Computed values

crystal & system & method & remark & energy difference ΔE relative to the polar phase [meV per 4-atom cell] \\
\hline
2D PbGeSSe sheet with the SnS prototype structure, Ge and S on the upper face and Pb and Se on the lower face & in a form with no polar shift, on the polar form's lattice & HSE06 on r2SCAN+rVV10 geometries & not checked against measurements & 455.00 \\
SnS-type monolayer of Sn2SeTe (Sn and Se above, Sn and Te below) & in a form with the polar displacement turned along the zigzag axis, on the polar form's lattice & DFT-LDA & not checked against measurements & 5.68 \\
SnS-type monolayer of Pb2SeTe (Pb and Se above, Pb and Te below) & in a form with the polar displacement turned along the zigzag axis, on the polar form's lattice & r2SCAN+rVV10 & not checked against measurements & 5.43 \\
monolayer PbGeSe2 in the SnS structure, Ge and Se on top, Pb and Se at the bottom & in a form that is relaxed from a start with the two planes slid opposite ways, and the metals close together between the chalcogens, on the polar form's lattice & DFT (PBEsol) & not checked against measurements & 274.72 \\
an SnS-type monolayer of SiTe & in a form that is relaxed from a start with the two planes slid opposite ways, and the metals close together between the chalcogens, on the polar form's lattice & DFT-LDA & not checked against measurements; the gap closes away from the polar form, so it's sensitive to the k-mesh; the gap closes, so it's sensitive to the k-mesh & -443.37 \\